Simulation summary

Formula & System & Theory & Length of the new Si-H bond in the product [Å] \\
\hline
dimer-reconstructed Si(100)-(2×1) surface with each dimer atom capped by one H & etch step (*Si)2SiH2 + H(g) → (*Si)SiH3 + *Si• (H• breaking the Si-Si back bond; once the site has reacted with 1 H2), 1.18 nm² surface cell & r2SCAN+rVV10 & 1.49 \\